Calculated properties

Q: What does PBEsol give for monoclinic HfNi3PdSb4Zr2 [Pm, #6] (same cell size and shape as HfZr2PdNi3As4)?
A: The electronic DOS in a window of about ±0.4 eV centered on the Fermi energy is 0.404 states/eV per atom.

Q: What does rev-vdW-DF2 give for trigonal Hf3Se7SnTe [P3m1, #156]?
A: The electronic DOS in a window of about ±0.4 eV centered on the Fermi energy is 0.224 states/eV per atom.

Q: What does r²SCAN give for monoclinic Al2Ba3GaIr3Sr3 [Cm, #8] (+0.8% [010] uniaxial strain)?
A: The electronic DOS in a window of about ±0.4 eV centered on the Fermi energy is 0.771 states/eV per atom, the strain energy is 0.326 meV per atom and the σ (uniaxial, tension positive) is 0.353 GPa.

Q: What does MGGAC give for orthorhombic Cu4FeV [Cmmm, #65] (remark: doubtful)?
A: The electronic DOS in a window of about ±0.4 eV centered on the Fermi energy is 0.547 states/eV per atom and the maximum site-projected spin moment is 2.444 Bohr magnetons.

Task: estimate the TPSS result for trigonal As6MoTaW4 [P3m1, #156].
Answer: electronic DOS in a window of about ±0.4 eV centered on the Fermi energy 0.979 states/eV per atom

Q: What does r²SCAN give for orthorhombic CrMnTi2Zr2 [Cmcm, #63]?
A: The electronic DOS in a window of about ±0.4 eV centered on the Fermi energy is 1.036 states/eV per atom, the G_H is 32.16 GPa, the Hill-averaged Young's modulus is 89.62 GPa, the ν_H is 0.393, the longitudinal sound speed in the polycrystalline material is 5.349 km/s and the polycrystalline transverse sound velocity is 2.243 km/s.

Task: estimate the LDA result for tetragonal Ag2O4Sc [I41/a, #88] (same cell size and shape as ScCu2O4) (remark: doubtful: a missing or small moment may come from starting with too little spin, or none).
Answer: electronic DOS in a window of about ±0.4 eV centered on the Fermi energy 0.454 states/eV per atom

Q: What does OFR2 give for trigonal Al2CNTa4 [P-31m, #162]?
A: The electronic DOS in a window of about ±0.4 eV centered on the Fermi energy is 0.356 states/eV per atom.